{"formula": "bare Ru(0001) slab", "case": "reaction HfCp(OMe)3 → C8H13HfO3* + H* (by C-H scission; HfCp(OMe)3 = (cyclopentadienyl)trimethoxohafnium) at a full inhibitor layer of aniline (bound by aniline → C6H6N* + ½ H2; 1.9 per nm²), less one molecule per cell,, 1.57 nm² cell, gas at 10 Pa", "xc": "transition-state theory on optB88-vdW//r2SCAN+rVV10", "remark": "not checked against measurements; with estimated vibrations", "Arrhenius activation energy referenced to the adsorbed state at 250 °C [eV]": 0.52, "lg(k/s⁻¹) for the reaction starting from the adsorbed state, 250 °C": 8.1, "log10 of the rate constant of the reverse reaction in s⁻¹ at 250 °C": 3.1, "log10 of the probability of reaction per gas-surface collision at 250 °C": -0.1}
{"formula": "hafnium (Hf)", "sg": "P63/mmc", "case": "intrinsic I1 fault on the (0001) plane, under 3% tensile strain along the plane's normal, counting the work against that constant stress", "xc": "DFT-r2SCAN", "remark": "not checked against measurements", "fault energy per unit area [mJ/m²]": 166}
{"formula": "2H-MoS2", "sg": "P63/mmc", "case": "O on S's site next to a vacancy of S, 2H polytype, at the measured lattice, charge 0, atom: S with 3 Mo at 2.40 to 2.43 Å, 3.1 Å from the defect", "xc": "HSE06 ΔSCF on r2SCAN geometries", "remark": "such values missed their lab check, which had only other elements", "ΔEB(S 2p) relative to the perfect crystal [eV]": 0.02}
{"formula": "β-Si3N4(0001) surface terminated with 6.0 NH2 and 6.0 NH per nm²", "case": "band of the N-C stretch of CH3 bonded to N (mixed with the skeletal bend at N bonded to two C and Hf; the highest in wavenumber of 3 such; one mode per cell) at the reacting site after the step N-H* + Hf(NEtMe)4 → N-Hf(NEtMe)3* + HNEtMe, 1.5 nm² cell", "xc": "rev-vdW-DF2", "remark": "such values missed their lab check in r2SCAN+rVV10; the product may have lower forms", "ν̃_harm [cm-1]": 1104}
{"formula": "cubic diamond (carbon)", "case": "interstitial C, in its lowest form at each charge", "xc": "DFT-r2SCAN", "lowest diagonal component of the elastic dipole tensor in its principal axes, for charge state +1 and a Fermi level at the valence band edge (positive if it swells the crystal) [eV]": 9.8, "intermediate principal value of the elastic dipole tensor (positive = expansive) for charge state +1, Fermi level at the VBM [eV]": 25.3, "most positive principal value of the elastic dipole tensor for charge state +1, Fermi level pinned at the VBM (positive for an expansive defect) [eV]": 55.1}
{"formula": "pseudomorphic Al/ML-WSe2, where ML denotes a single layer of WSe2", "case": "1 monolayer", "xc": "r2SCAN+rVV10", "E_vac − EF [eV]": 3.62, "shortest adlayer–Se(substrate) interatomic distance, first adlayer [Å]": 2.74, "Bader atomic charge averaged over the first layer [e]": 0.23, "size of the outermost atomic layer's Hirshfeld spin moment, per atom [Bohr magnetons]": 0.00}
{"formula": "amorphous InZnO_x (In/Zn = 1/5)", "case": "O atom (bonded to 1 In and 3 Zn at 1.91 to 2.25 Å), defect-free, quenched sample 1", "xc": "LAK on r2SCAN geometries", "remark": "such values missed their lab check; a learned potential made the glass", "nuclear quadrupole coupling constant C_Q of ¹⁷O [MHz]": 2.43}
{"formula": "bare Cu(111)", "case": "reaction [C2H3O2]* + MoCl5 → Cl* + [C2H3O2]MoCl4* at a full inhibitor layer of acetic acid (bound by AcOH → C2H3O2* + ½ H2; 6.7 per nm²), 1.48 nm² cell", "xc": "optB88-vdW//r2SCAN+rVV10", "remark": "not checked against measurements; a higher saddle may lie on the way; an unconfirmed saddle; the adsorbed precursor is ionized, so this holds only at about one per cell", "ETS − EIS, with the adsorbed state as initial state (IS) [eV]": 1.20}
{"formula": "one adsorbed Cu atom on the bare (10-10) surface of AlN", "xc": "rev-vdW-DF2", "remark": "the same calculation in r2SCAN+rVV10 missed its lab check on barriers", "lowest hopping diffusion barrier [eV]": 0.530, "ΔE_hop, second easiest direction [eV]": 0.994}
{"formula": "reaction Cu(acac)2* → Cu(CH3C(O)CHC(CH2)O)(acac)* + H* on Al-terminated θ-CuAl2(001) precovered with 1.6 acac per nm²", "case": "1.83 nm² cell, acac: acetylacetonate", "xc": "rev-vdW-DF2", "remark": "this method missed its lab check on clean surfaces' barriers; the surface itself rearranges; the layer rearranges into a higher form than its reference, and a lower one may exist", "apparent activation energy relative to the gas-phase reactant [eV]": -3.03, "ΔEa,app (covered − clean), with gas-phase reference states [eV]": 0.48}
{"formula": "single Rh adatom on Cu_1ML/Rh(111) (pseudomorphic)", "xc": "transition-state theory on PBEsol", "remark": "not checked against measurements; the added element's arrangement is assumed; the prefactor is assumed, and may be tenfold off; only a scale, as the barrier is under 3 kT", "rate per path of the adatom exchange mechanism with a surface-layer atom at 250 °C [s⁻¹]": 2.1e+11, "rate per path of the adatom exchange mechanism with a surface-layer atom at 400 °C [s⁻¹]": 3.8e+11}
{"formula": "In-Ga-Zn oxide (amorphous, 1:1:2 metal atomic ratio)", "case": "O atom (bonded to 1 In, 1 Ga and 2 Zn; 2.62 Å from the defect) at interstitial H (charge -1; as H on metal; nearest metals Zn at 1.7 Å, Zn at 1.8 Å, Ga at 2.2 Å, Zn at 2.9 Å and Zn at 3.1 Å)", "xc": "LAK on r2SCAN geometries", "remark": "such values missed their lab check; a learned potential made the glass; usually not the lowest form at this charge; includes a lasting rearrangement of the glass", "nuclear quadrupole coupling constant C_Q of ¹⁷O [MHz]": 3.17}
{"formula": "gas-phase reaction AsH2(tBu) → AsH2 + tBu", "xc": "PBE0-D3(BJ)", "length of the As-C bond to the dissociating ligand before dissociation [Å]": 1.999, "sum of Wiberg-Mayer bond orders to the leaving ligand": 0.93, "relaxed force constant of the cleaved bond, before cleavage [N/m]": 210, "q_Bader(leaving ligand) in the reactant [e]": -0.21, "electronic bond dissociation energy without fragment relaxation [kJ/mol]": 272}
{"formula": "dissociative ionization of gas-phase ZrF4(OH2) by electron impact to give ZrF3(OH2)⁺ + F + 2e⁻", "xc": "r2SCAN-D4//ωB97X-D3(BJ)", "remark": "not checked against measurements", "0 K thermochemical threshold energy [eV]": 12.97}
{"formula": "one O atom replacing one Al atom 5.7 Å under the Al-terminated (100) face of NiAl", "case": "O relaxes off the site", "xc": "RPBE on rescaled rev-vdW-DF2 geometries", "remark": "the same calculation in rev-vdW-DF2 missed its lab check on pure metals; the clean slab may be magnetic", "formation energy of substitutional O on the Al site relative to H2O(g) − H2(g) and Al(s) [eV]": 3.99}
{"formula": "amorphous SiO2 with 1.4 free OH per nm²", "case": "ligand transfer O* + SF4 → O-SF3* + F*, which hands F to a top Si atom (originally bonded to 4 O), 1.45 nm² cell", "xc": "HSE06-D3(BJ)//r2SCAN+rVV10", "remark": "not checked against measurements; one patch of a glass that a learned potential made; the site is in a strained three-membered ring; the surface is metastable, as it has a lower form", "energy of adsorption before the reaction step (negative if bound) [eV]": -0.45}